Simulation summary

According to HSE06, Cl on O's site next to interstitial F in monoclinic ZrO2 (P21/c) (remark: the host may rearrange around Cl_O(+3); F_i(+1) can rearrange into a lower defect; F_i can rearrange into a lower defect) has a complex binding energy for Fermi level at the host's own trapped hole's level (energy cost of separating the pair) of 1.18 eV.

At the HSE06 level, a defect pair of substitutional calcium on the hafnium site and substitutional nitrogen on the oxygen site in baddeleyite-type HfO₂ shows a complex binding energy for Fermi energy at mid-gap (energy cost of separating the pair) of -0.79 eV and a complex binding energy for Fermi energy at the conduction band edge (energy cost of separating the pair) of -0.79 eV.

At the HSE06 level, a defect pair of substitutional calcium on the gallium site and interstitial lithium in monoclinic Ga₂O₃ shows a complex binding energy for (Ca(Ga)–Liᵢ)⁺ formed from Ca(Ga)⁰ + Liᵢ⁺ (energy cost of separating the pair) of 0.31 eV and a complex binding energy for (Ca(Ga)–Liᵢ)⁰ formed from Ca(Ga)⁻ + Liᵢ⁺ (energy cost of separating the pair) of 0.58 eV.